Computed values

a-In–Ga–Zn–O with cation ratio In:Ga:Zn = 2:1:3, Zn atom (bonded to 4 O; 3.43 Å from the defect) at an O vacancy (charge +2; the missing O was bonded to 1 In, 1 Ga and 2 Zn; nearest metals Zn at 2.2 Å, Ga at 2.3 Å, Zn at 2.4 Å, In at 2.6 Å and Zn at 3.4 Å) by LAK on r²SCAN geometries (remark: such values missed their lab check; a learned potential made the glass; the sign means little, as η is near 1) -> ⁶⁷Zn quadrupolar coupling constant C_Q 18.5 MHz
a-In–Ga–Zn–O with cation ratio In:Ga:Zn = 1:3:2, Zn atom (bonded to 4 O; 3.90 Å from the defect) at an O vacancy with one H 3.9 Å away (charge -1; as H on metal; the missing O was bonded to 1 Ga and 3 Zn; the metals nearest to the vacant site are Ga at 1.6 Å, Zn at 1.6 Å, Ga at 2.0 Å, Ga at 3.2 Å and Ga at 3.3 Å) by LAK on r²SCAN geometries (remark: such values missed their lab check; a learned potential made the glass; it may ionize in a larger cell; metals trap two of the electrons, and in HSE06 such forms are almost never as stable as charge +1) -> ⁶⁷Zn quadrupolar coupling constant C_Q 24.9 MHz
In-Zn-O in the amorphous phase (In:Zn at. ratio 1:2), Zn atom (bonded to 4 O; 3.69 Å from the defect) at interstitial H (charge -1; as a hydroxyl; nearest metals Zn at 2.2 Å, Zn at 2.5 Å, Zn at 2.6 Å, In at 2.8 Å and In at 2.9 Å) by HSE06 on r²SCAN geometries (remark: such values missed their lab check; a learned potential made the glass; it may ionize in a larger cell; metals trap two of the electrons, and in HSE06 such forms are almost never as stable as charge +1) -> ⁶⁷Zn quadrupolar coupling constant C_Q 19.4 MHz
amorphous Ga-Zn oxide (Ga:Zn = 1:5), Zn atom (bonded to 3 O; 3.50 Å from the defect) at an O vacancy holding two H (charge +2; as one H on metal and a hydroxyl; the missing O was bonded to 1 Ga and 3 Zn; nearest metals Ga at 1.8 Å, Zn at 1.9 Å, Zn at 2.5 Å, Ga at 3.2 Å and Zn at 3.2 Å) by LAK on r²SCAN geometries (remark: such values missed their lab check; a learned potential made the glass) -> ⁶⁷Zn quadrupolar coupling constant C_Q 58.8 MHz
amorphous In-Ga-Zn oxide (In:Ga:Zn = 1:3:6), Zn atom (bonded to 3 O and 1 H; to 4 O without the defect; 1.97 Å from the defect) at an O vacancy holding one H (charge -1; as H on metal; the missing O was bonded to 1 Ga and 3 Zn; nearest metals Ga at 1.8 Å, Zn at 2.0 Å, Zn at 2.0 Å, Zn at 2.6 Å and In at 3.3 Å) by r²SCAN (remark: such values missed their lab check; a learned potential made the glass; it may ionize in a larger cell; metals trap two of the electrons, and in HSE06 such forms are almost never as stable as charge +1) -> ⁶⁷Zn quadrupolar coupling constant C_Q 47.1 MHz, asymmetry ηQ of the quadrupole coupling tensor 0.84
amorphous In-Zn oxide (In:Zn = 1:3), Zn atom (bonded to 4 O at 1.92 to 2.04 Å) (the lower in coupling of 2 such), defect-free, quenched sample 7 by r²SCAN with semicore states (remark: such values missed their lab check; a learned potential made the glass) -> ⁶⁷Zn quadrupolar coupling constant C_Q -19.6 MHz
In-Zn-O in the amorphous phase (In:Zn at. ratio 1:5), Zn atom (neighbours O at 1.98, 1.99 and 2.01 Å; H at 1.66 Å; nearest metal Zn at 2.69 Å; 1.66 Å from the defect) at an O vacancy holding two H (charge +2; as one H on metal and a hydroxyl; the missing O was bonded to 4 Zn; nearest metals Zn at 1.9 Å, Zn at 2.0 Å, Zn at 2.2 Å, Zn at 2.4 Å and Zn at 2.7 Å) by HSE06 on r²SCAN geometries (remark: such values missed their lab check; a learned potential made the glass) -> ⁶⁷Zn quadrupolar coupling constant C_Q 11.2 MHz, asymmetry ηQ of the quadrupole coupling tensor 0.57